First-principles data

Al/Ni-terminated NiAl(110) with one Ni atom 2.1 Å below the surface replaced by Zn by r²SCAN+rVV10 on rescaled rev-vdW-DF2 geometries (remark: the same calculation in rev-vdW-DF2 missed its lab check on pure metals) → formation energy of substitutional Zn on the Ni site, referenced to solid Zn and ferromagnetic solid Ni 1.25 eV, segregation energy E_seg with respect to the same type of site at a depth of 4.2 Å (negative if this site is favoured) -0.24 eV
alpha-quartz SiO2 (space group P3221), C substitutional on Si, charge +1, spin 1/2, about C1 symmetry, nucleus: Si with 4 O at 1.61 to 1.62 Å, 4.18 Å from the atom with the most spin by DFT-HSE06 → net spin within the atom's Voronoi cell 0.000 electrons
bridged organosilica glass (SiCOH) with 25% CH2 and 75% O bridges (simulated as Si32C16O48H32), reaction Si-C + HCl → Si-Cl + H-C of one molecule with one Si-C bond, one bond chosen as representative, 1.85 Å long, coordination 2 O + 2 C at the attacked Si and 2 H + 2 Si at the leaving C, angles to the bond at that C 110°, 110°, 111° by PBE0-D3(BJ) on r²SCAN+rVV10 geometries (remark: the same calculation in r2SCAN+rVV10 missed its lab check on reaction energies; the glass is a bond-switching model) → energy of the product minus that of the free molecule plus the empty glass -0.10 eV
amorphous Ga2O3, Ga atom (neighbours O at 1.87, 1.93 and 1.96 Å; nearest metal Ga at 3.16 Å; 1.71 Å from the defect) with the most spin in its sphere at an O vacancy (charge +1; the missing O was bonded to 3 Ga; nearest metals Ga at 1.7 Å, Ga at 2.5 Å, Ga at 2.6 Å, Ga at 3.6 Å and Ga at 3.6 Å) by DFT-r2SCAN (remark: a learned potential made the glass; this form is never the stable one in HSE06) → s-channel spin population in the atom's projector augmented-wave sphere 0.222 electrons, p-orbital spin population in the atom's PAW sphere 0.126 electrons, d spin density integrated over the atom's PAW sphere 0.000 electrons
product complex of the gas-phase protolysis CoCp2 + HCl → CoCpCl + CpH, spin multiplicity 2 by PBE0-D3(BJ)//ωB97X-D3(BJ) (remark: not checked against measurements) → relative enthalpy at 298 K (vs. separated reactants) -29.8 kJ mol⁻¹
alpha-Al2O3, Hf substitutional on Al, net spin moment: 0 μB for charge +1, 1 μB for charge 0 by DD-r²SCAN → ε(+1/0) − E_v 7.79 eV, E_c − ε(+1/0) 2.36 eV
gas-phase reaction WO(OH)4 → WO(OH)3 + OH by PBE0-D3(BJ) (remark: not checked against measurements) → enthalpy of bond dissociation at 298 K 384.7 kJ mol⁻¹, entropy change of the reaction at 298 K and 1 bar 161 J/(mol K)
rutile TiO2 with 1 Sc for Ti and 1 V for Ti in 8 formula units, lowest arrangement found, stress-free, space group P1, the ideal rutile cell's axes a ≤ b, single domain at 0 K and fixed strain by r²SCAN+rVV10 with PBEsol's Born charges and ε∞ (remark: this method missed its lab check; the cell is polar, so this may be a frozen ferroelectric's response; undoped rutile TiO2 comes out much too soft) → mean zero-frequency dielectric permittivity ε(0) 62.7, static relative permittivity along the a axis 55.5, static permittivity in the b direction 58.7, static dielectric constant along c 73.7
gas-phase reaction Ti(NEtMe)4 + H2 → TiH(NEtMe)3 + HNEtMe by ωB97M(2)//PBE0-D3(BJ) (remark: not checked against measurements) → reaction enthalpy at 298 K 86.6 kJ mol⁻¹
amorphous 1:3:6 indium-gallium-zinc oxide, O atom (bonded to 1 Ga and 3 Zn; 3.18 Å from the defect) at an O vacancy (charge 0; the missing O was bonded to 1 Ga and 2 Zn; nearest metals Zn at 1.6 Å, Ga at 1.6 Å, Zn at 2.2 Å, Zn at 2.6 Å and Ga at 3.3 Å) by HSE06 on r²SCAN geometries (remark: such values missed their lab check; a learned potential made the glass) → ¹⁷O quadrupole coupling C_Q (eQV_zz/h) -2.05 MHz
wurtzite GaN (space group P63mc), interstitial H next to interstitial N, charge +1, C1 symmetry, local vibrational mode: the 3rd highest of 7, mainly a stretch of N-N by RPBE at r²SCAN's lattice → harmonic wavenumber 1257 cm-1
(2×1)-reconstructed Si(100) surface with each dimer atom capped by a single H, band of the Mo-Cl stretch of Cl bonded to Mo (mixed with the motion of the slab's own bonds; one mode per cell) at the reacting site after the step Si-H* + MoCl5 → Si-MoCl4* + HCl, cell area 1.2 nm² by r²SCAN+rVV10 (remark: the product may have lower forms; less sure, as it couples to atoms that were held) → weight of the assigned motion in the band 38 %
reaction Mo(N(CH3)2)4* → Mo(CH3NCH2)(N(CH3)2)3* + H* on Mo(110) precovered with 1.7 N(CH3)2 per nm², surface cell area 1.75 nm² by optB88-vdW//rev-vdW-DF2 (remark: the same calculation in rev-vdW-DF2 missed its lab check on clean surfaces' barriers) → activation energy (E_a) relative to the adsorbed reactant state 0.50 eV, E_TS − E(gas-phase reactant) -3.19 eV, ΔE_a,app (covered − clean), with gas-phase reference states 0.34 eV
cuprite Cu2O, Zn substitutional on Cu, lowest-energy configuration for each charge state by DD-r²SCAN (remark: not checked against measurements) → relaxation volume in charge state +1 with the Fermi level at the valence band maximum 2.7 Å^3, ΔV_rel (q = +1, E_F = E_C) 6.0 Å^3, strain derivative of the defect formation energy, dE_f/dε, for biaxial tension in the (001) plane, q = +1, E_F at the VBM -5 meV/%, rate of change of the formation energy with uniaxial-stress tensile strain along [110], q = +1, Fermi energy at the valence band edge, lowest value over orientations -8 meV/%, upper limit over orientations of the formation energy vs. tensile strain slope, uniaxial stress along [110], charge +1, Fermi energy at the valence band edge 5 meV/%
strained Ge(001)-2x1:H (−1.5% in-plane, negative for compression), reaction H* + H* → H2(g) (recombinative desorption; both atoms leave one Ge atom) with both atoms from the first of two neighbouring top atoms that aren't dimerised (GeH-H and GeH-H), 2.48 nm² surface cell by HSE06-D3(BJ)//r²SCAN+rVV10 (remark: not checked against measurements; includes a rearrangement after desorption) → product desorption energy -0.08 eV
formation of AlI* and CH3CH(CH2)CH3* from Al(CH3CH(CH2)CH3)I* on the Al3Ti(110) surface terminated by aluminum by rev-vdW-DF2 → d(Al–C) at the transition state for the bond being cleaved 2.73 Å, absolute value of the transition-state imaginary frequency, frozen slab 44 cm-1, net Bader charge of the adsorbate at the transition state -0.94 e, ZPE(TS) − ZPE(reactant state) -0.01 eV
cassiterite (SnO2), Na substitutional on Sn, defect charge of -3 by DFT-r2SCAN → smallest eigenvalue of the on-site force-constant matrix of Na 5.1 eV/Å², middle eigenvalue of the on-site force-constant matrix of Na 8.9 eV/Å², on-site spring constant k_max of sodium in the direction of greatest stiffness 9.6 eV/Å²
gaseous Rh(C5Me5)(chd), chd: 1,3-cyclohexadiene by PBE0-D3(BJ) → minimum Rh-C distance from the central atom to a ligand 2.093 Å, maximum Rh-C distance between the central atom and its ligands 2.258 Å, IAO atomic charge at the Rh center 0.69 e, Bader charge of the central Rh atom 0.47 e
Zr4NiP (space group P4/mcc), r2SCAN structure by DFT-PBEsol → Fermi velocity averaged over the Fermi surface 2.64 ×10⁵ m/s
gas-phase reaction TiH(NEtMe)3 → Ti(NEtMe)2 + HNEtMe by ωB97M-V//PBE0-D3(BJ) (remark: not checked against measurements; the saddle lies below the separated products; the program warned about an electronic state; the products need a change of spin) → ΔH^‡(298 K), single step 197.7 kJ mol⁻¹, one-step Gibbs energy of the transition state relative to the reactants at 298 K and 1 bar 195 kJ mol⁻¹, one-step Gibbs energy of the transition state relative to the reactants at 500 K and 1 bar 194 kJ mol⁻¹, one-step Gibbs energy of the transition state relative to the reactants at 700 K and 1 bar 194 kJ mol⁻¹
an isolated pair of neutral N and Fe atoms, lowest electronic state found, spin-unrestricted by scalar-relativistic PBE0 (remark: unlike r2SCAN's) → net number of unpaired electrons at 0.35 Å 1
InCp adsorbed on hydroxylated bixbyite In2O3(111), with 3.4 bridging OH per nm², adsorbed without dissociation, 0.56/nm² by r²SCAN+rVV10 → net QTAIM charge of the adsorbate 0.06 e, VL shift upon adsorption -0.27 eV
splitting of CCCHCC* into CHCC* and C2* on the scandium/silicon-terminated (010) face of ScSi (c the shortest axis, b the longest) by harmonic transition-state theory on r²SCAN+rVV10//rev-vdW-DF2 (remark: the same calculation in rev-vdW-DF2 missed its lab check on barriers; the program warned about an electronic state) → log10 k_b (s⁻¹ per site, unit coverages) at 300 °C -0.2
reaction Mo((CH3)3CN)(N(CH3)2)* → Mo(N(CH3)2)* + (CH3)3CN* on Mo/N-terminated β-Mo2N(001) by harmonic transition-state theory on rev-vdW-DF2 (remark: this method missed its lab check on barriers; a much lower path may exist; an earlier saddle may be higher) → log10 k_b (s⁻¹ per site, unit coverages) at 300 °C 7.4